Computed values

O$_7$Sc$_2$SiTi [Cm, monoclinic], (010) face, d$_{slab}$ = 8.7 Å
functional: GGA-PBE
remark: doubtful: it includes the strain energy of another functional's geometry
surface formation energy: 1.15 J/m2

MoRh [P-6m2, hexagonal], (11-20) face, d$_{slab}$ = 4.1 Å
functional: GGA-PBEsol
surface formation energy: 2.95 J/m2